Computed values

Ga₂Ca₃O₆ (No. 7)
functional: HSE06
magnetic moment: 0.00 μB/atom

AlB2-type calcium disilicide (No. 191)
functional: r²SCAN
magnetic moment: 0.00 μB/atom